Calculations on S at the N position (SN) in wurtzite AlN (P6_3mc, No. 186) (charge 0, spin 1/2, about Cs symmetry, nucleus: Al with 3 N at 1.88 to 1.89 Å and 1 S at 2.31 Å, with the most spin) with DFT-HSE06 yield a ²⁷Al CQ of 5.38 MHz, a η_EFG of 0.62, a spin-up minus spin-down electron count in the atom's Voronoi cell of 0.279 electrons, an atomic s spin population ρs (PAW sphere) of 0.025 electrons, a site-projected net spin of p character (PAW sphere) of 0.065 electrons and an integrated d spin density inside the atomic PAW sphere of 0.024 electrons.
With r2SCAN on HSE06 geometries, we obtain for the Ca–N complex (CaAl–NO) in α-Al2O3 (charge +1, spin 1/2, about C1 symmetry, nucleus: Al with 6 O at 1.80 to 2.03 Å, 3.47 Å from the atom with the most spin) (remark: this charge is never the stable one) a ²⁷Al CQ of -4.48 MHz and a spin-up minus spin-down electron count in the atom's Voronoi cell of 0.002 electrons.